Task: estimate the rMGGAC result for MgZrIrMn in #216.
Answer: N(E) within ~0.2 eV of E_F 0.294 states/eV per atom, ⟨v_F⟩ 4.727 10⁵ m/s, spin polarization ratio near the Fermi energy 97.43 % and largest atomic spin magnetic moment 4.096 Bohr magnetons

Q: What does HSE06 hybrid DFT give for Hf2CN in #51 (in the Nb2CN lattice)?
A: The N(E) within ~0.2 eV of E_F is 0.259 states/eV per atom.

Task: estimate the HISS result for CdY2Ag in #123 ((001)-plane biaxial strain: +2.4%, cell clamped out of plane).
Answer: N(E) within ~0.2 eV of E_F 0.526 states/eV per atom, ⟨v_F⟩ 6.070 10⁵ m/s, strain energy E_s 13.06 meV per atom and mean in-plane normal stress in the tension-positive convention 3.334 GPa

Q: What does r2SCAN meta-GGA give for SrCdO2 in #123 (in the SrCuO2 lattice)?
A: The N(E) within ~0.2 eV of E_F is 0.144 states/eV per atom.

Q: What does optB88-vdW give for CaAg5Si in #123?
A: The N(E) within ~0.2 eV of E_F is 0.332 states/eV per atom.

Task: estimate the AM05 result for RuZnGa2 in #123.
Answer: N(E) within ~0.2 eV of E_F 0.503 states/eV per atom and ⟨v_F⟩ 4.887 10⁵ m/s

Q: What does optPBE-vdW give for Y2Cu3Zn in #8?
A: The N(E) within ~0.2 eV of E_F is 0.681 states/eV per atom.

Q: What does DFT-LDA give for Ir5Cd in #123?
A: The N(E) within ~0.2 eV of E_F is 0.946 states/eV per atom.